Computed values

Within r²SCAN, BeMgSi₂P₄ (I-4) (at 300 kelvin) is found to have a frequency below which heat is carried in 100 nm grains (50%) of 120 cm-1 and a frequency below which heat is carried in 100 nm grains (90%) of 239 cm-1.

nickel selenate (Cmcm) (at 300 kelvin) was studied in r2SCAN+U, where its frequency below which heat is carried in 100 nm grains (50%) equals 98 cm-1 and its frequency below which heat is carried in 100 nm grains (90%) equals 210 cm-1.

Within r²SCAN, AlMnCu₂Se₄ (I-4) (at 300 kelvin) is found to have a frequency below which heat is carried in 100 nm grains (50%) of 47 cm-1 and a frequency below which heat is carried in 100 nm grains (90%) of 106 cm-1.

CuErBaS₃ (Cmcm) (at 600 kelvin) was studied in r²SCAN, where its frequency below which heat is carried in 100 nm grains (50%) equals 61 cm-1 and its frequency below which heat is carried in 100 nm grains (90%) equals 119 cm-1.

Within r²SCAN, double perovskite barium indium niobate (at 600 kelvin) is found to have a frequency below which heat is carried in 100 nm grains (50%) of 114 cm-1 and a frequency below which heat is carried in 100 nm grains (90%) of 265 cm-1.

Within r2SCAN+U, RhCoAsO₆ (P-31c) (at 300 kelvin) is found to have a frequency below which heat is carried in 100 nm grains (50%) of 113 cm-1 and a frequency below which heat is carried in 100 nm grains (90%) of 232 cm-1.

Sr3Ca5Te8 (R-3m) (at 300 K) was studied in r2SCAN+rVV10, where its frequency below which heat is carried in 100 nm grains (50%) equals 58 cm-1 and its frequency below which heat is carried in 100 nm grains (90%) equals 98 cm-1.

Within r²SCAN, CoSb2-type rhodium diphosphide (at 600 kelvin) is found to have a frequency below which heat is carried in 100 nm grains (50%) of 124 cm-1 and a frequency below which heat is carried in 100 nm grains (90%) of 225 cm-1.

Within r²SCAN, CuCs₂F₄ (Cmce) (at 300 kelvin) is found to have a frequency below which heat is carried in 100 nm grains (50%) of 35 cm-1 and a frequency below which heat is carried in 100 nm grains (90%) of 244 cm-1.

Within r2SCAN+U, CoMgF₆ (R-3) (at 300 kelvin) is found to have a frequency below which heat is carried in 100 nm grains (50%) of 82 cm-1 and a frequency below which heat is carried in 100 nm grains (90%) of 288 cm-1.

cubic barium stannate (Pm-3m) (at 600 kelvin) was studied in r²SCAN, where its frequency below which heat is carried in 100 nm grains (50%) equals 132 cm-1 and its frequency below which heat is carried in 100 nm grains (90%) equals 309 cm-1.

arsenopyrite-type FeSbS (at 300 kelvin) was studied in r²SCAN, where its frequency below which heat is carried in 100 nm grains (50%) equals 92 cm-1 and its frequency below which heat is carried in 100 nm grains (90%) equals 206 cm-1.

InRhF6 (C2/m) (at 300 K) was studied in r2SCAN+rVV10, where its frequency below which heat is carried in 100 nm grains (50%) equals 78 cm-1 and its frequency below which heat is carried in 100 nm grains (90%) equals 238 cm-1.

NdBi2O4I (P4/mmm) (at 300 K) was studied in r²SCAN, where its frequency below which heat is carried in 100 nm grains (50%) equals 70 cm-1 and its frequency below which heat is carried in 100 nm grains (90%) equals 288 cm-1.

AgCaSb (P6₃mc) (at 300 kelvin) was studied in r2SCAN+rVV10, where its frequency below which heat is carried in 100 nm grains (50%) equals 51 cm-1 and its frequency below which heat is carried in 100 nm grains (90%) equals 175 cm-1.

Pt₂NiZnO₆ (Cmmm) (at 600 kelvin) was studied in r2SCAN+U, where its frequency below which heat is carried in 100 nm grains (50%) equals 121 cm-1 and its frequency below which heat is carried in 100 nm grains (90%) equals 382 cm-1.

BaCrSn2F8 (P-1) (at 300 K) was studied in r2SCAN+U+rVV10, where its frequency below which heat is carried in 100 nm grains (50%) equals 45 cm-1 and its frequency below which heat is carried in 100 nm grains (90%) equals 232 cm-1.

InCu₂BSe₄ (I-4) (at 600 kelvin) was studied in r²SCAN, where its frequency below which heat is carried in 100 nm grains (50%) equals 39 cm-1 and its frequency below which heat is carried in 100 nm grains (90%) equals 83 cm-1.

CdV₂P₄O₁₄ (P-1) (at 300 kelvin) was studied in r2SCAN+U, where its frequency below which heat is carried in 100 nm grains (50%) equals 117 cm-1 and its frequency below which heat is carried in 100 nm grains (90%) equals 387 cm-1.

Within r2SCAN+rVV10, UB2O6 (C2/c) (at 300 K) is found to have a frequency below which heat is carried in 100 nm grains (50%) of 103 cm-1 and a frequency below which heat is carried in 100 nm grains (90%) of 676 cm-1.

monoclinic double perovskite NbYbSr₂O₆ (at 300 kelvin) was studied in r²SCAN, where its frequency below which heat is carried in 100 nm grains (50%) equals 69 cm-1 and its frequency below which heat is carried in 100 nm grains (90%) equals 189 cm-1.

Within r²SCAN, PtMgBi₂O₆ (P2₁/c) (at 300 kelvin) is found to have a frequency below which heat is carried in 100 nm grains (50%) of 52 cm-1 and a frequency below which heat is carried in 100 nm grains (90%) of 214 cm-1.

cesium dodecachlorododecaborate (R-3) (at 300 kelvin) was studied in r²SCAN, where its frequency below which heat is carried in 100 nm grains (50%) equals 19 cm-1 and its frequency below which heat is carried in 100 nm grains (90%) equals 41 cm-1.

Within r2SCAN+rVV10, tellurium dioxide (P-1) (at 300 kelvin) is found to have a frequency below which heat is carried in 100 nm grains (50%) of 42 cm-1 and a frequency below which heat is carried in 100 nm grains (90%) of 216 cm-1.

BiSnBS4 (P21) (at 300 K) was studied in r2SCAN+rVV10, where its frequency below which heat is carried in 100 nm grains (50%) equals 30 cm-1 and its frequency below which heat is carried in 100 nm grains (90%) equals 235 cm-1.

Within r²SCAN, TiMn₂S₄ (C2/m) (at 300 kelvin) is found to have a frequency below which heat is carried in 100 nm grains (50%) of 72 cm-1 and a frequency below which heat is carried in 100 nm grains (90%) of 203 cm-1.

YbPO4 (I41/amd) (at 300 K) was studied in r²SCAN, where its frequency below which heat is carried in 100 nm grains (50%) equals 84 cm-1 and its frequency below which heat is carried in 100 nm grains (90%) equals 203 cm-1.

Ba4Sb2O (I4mm) (at 300 K) was studied in r2SCAN+rVV10, where its frequency below which heat is carried in 100 nm grains (50%) equals 43 cm-1 and its frequency below which heat is carried in 100 nm grains (90%) equals 202 cm-1.

La5Y3O12 (I212121) (at 600 K) was studied in r²SCAN, where its frequency below which heat is carried in 100 nm grains (50%) equals 53 cm-1 and its frequency below which heat is carried in 100 nm grains (90%) equals 121 cm-1.

Co₂TeO₆ (P4₂/mnm) (at 300 kelvin) was studied in r2SCAN+U, where its frequency below which heat is carried in 100 nm grains (50%) equals 149 cm-1 and its frequency below which heat is carried in 100 nm grains (90%) equals 307 cm-1.

Within r2SCAN+U, NiIr2F9 (P321) (at 300 K) is found to have a frequency below which heat is carried in 100 nm grains (50%) of 53 cm-1 and a frequency below which heat is carried in 100 nm grains (90%) of 126 cm-1.

Within r2SCAN+U, MnNi₂GeO₆ (R3) (at 300 kelvin) is found to have a frequency below which heat is carried in 100 nm grains (50%) of 125 cm-1 and a frequency below which heat is carried in 100 nm grains (90%) of 258 cm-1.